First-principles data

When Pb on Si's site in α-quartz SiO2 (space group P3221) (net spin 1 μB at charge -1 and 0 μB at charge -2) is calculated with HISS (remark: one vibration describes it poorly; such values missed their lab check), the electron–phonon coupling strength (Huang–Rhys factor) in charge state -1, from the geometry of charge state -2 is 100, the effective phonon energy ħΩ in charge state -1, along the -1/-2 configuration coordinate is 18 meV, the electron–phonon coupling strength (Huang–Rhys factor) in charge state -2, from the geometry of charge state -1 is 48, the effective phonon energy ħΩ in charge state -2, along the -1/-2 configuration coordinate is 35 meV and the spectral width of the emission at T = 0 K (h⁺ capture, initial q = -2) is 0.53 eV.